Computed values

PET-OMat-S (machine-learned potential) predicts that Al₄CuRh₅ in P4/mmm, No. 123 has a minimum optical phonon frequency ω_min at the Γ point (imaginary modes negative) of 72.45 cm-1.

DFT-r2SCAN gives Al₂AsSb in P4/mmm, No. 123 (+2.4% [110] uniaxial strain, lateral dimensions fixed) a minimum optical phonon frequency ω_min at the Γ point (imaginary modes negative) of -121.2 cm-1.